With r²SCAN+rVV10//rev-vdW-DF2, we obtain for the reaction Ni(CH2CHCH2)(Cp)* → Ni(Cp)* + CH2CHCH2* on Ni-terminated δ-Ni2Si(100) (axes b < a < c) precovered with 22.9 Ni per nm² (1.05 nm² cell) (remark: the same calculation in rev-vdW-DF2 missed its lab check on clean surfaces' barriers; the barrier may be too high, as the path starts above the reactants' lowest state; may include the slab's own magnetism; the program warned about an electronic state; no saddle was found on the path; the clean surface's value is doubtful) a ΔE<sub>max</sub> of the proposed path (covered − clean surface, gas-phase reference) of -0.35 eV.

Calculations on the reaction IrCp(CO)2* → Ir(CO)2* + (Cp)* on Ir(211) precovered with 7.7 O per nm² (1.82 nm² cell) with optB88-vdW//rev-vdW-DF2 (remark: the same calculation in rev-vdW-DF2 missed its lab check on clean surfaces' barriers; the barrier may be too high, as the path starts above the reactants' lowest state; no saddle was found on the path; the clean surface's value is doubtful) yield a ΔE<sub>max</sub> of the proposed path (covered − clean surface, gas-phase reference) of 3.07 eV.

With RPBE//rev-vdW-DF2, we obtain for the reaction O2* → 2 O* on Ru(10-15) precovered with 2.2 tmm per nm² (1.35 nm² cell, tmm: trimethylenemethane) (remark: counts from the reactant's rearranged layer; the search may have missed a lower arrangement of the layer; no saddle was found on the path; the clean surface's value is doubtful) a ΔE<sub>max</sub> of the proposed path (covered − clean surface, gas-phase reference) of -0.12 eV.

Calculations on the reaction TaBr5* → TaBr4* + Br* on Al-terminated Al3Ta(110) precovered with 7.2 CH3 per nm² (1.4 nm² cell) with optB88-vdW//rev-vdW-DF2 (remark: the same calculation in rev-vdW-DF2 missed its lab check on clean surfaces' barriers; the layer has a lower arrangement that the search missed; the layer rearranges into a lower form than its reference; no saddle was found on the path; it binds differently on the clean surface) yield a ΔE<sub>max</sub> of the proposed path (covered − clean surface, gas-phase reference) of 2.36 eV.